Simulation summary

| Formula | Space group | System | Method | E_form [eV] |
|---|---|---|---|---|
| Ga8P6AsSb | Amm2, #38 | neutral vacant phosphorus site (site 2 of 3), 32-atom cell, from the pure elements | r2SCAN meta-GGA | 4.0 |